{"formula": "LaYSn", "sg": "I4/mmm", "xc": "r²SCAN", "volume [Å^3/atom]": 33}
{"formula": "WMo2", "sg": "P-1", "xc": "r²SCAN", "resistivity–mean free path product along the worst axis [×10⁻¹⁶ Ω m²]": 8.85}
{"formula": "RbNa₃Ca₄Cl₁₂", "sg": "Im3̄", "xc": "r2SCAN+rVV10", "volume [Å^3/atom]": 27}
{"formula": "Sn", "sg": "I41/amd", "xc": "r²SCAN", "imaginary part of the dielectric constant due to interband transitions at 0.5 eV": 100, "imaginary part of the dielectric constant due to interband transitions at 0.75 eV": 53, "imaginary part of the dielectric constant due to interband transitions at 1 eV": 67, "imaginary part of the dielectric constant due to interband transitions at 1.25 eV": 56, "imaginary part of the dielectric constant due to interband transitions at 1.5 eV": 31, "imaginary part of the dielectric constant due to interband transitions at 2 eV": 19}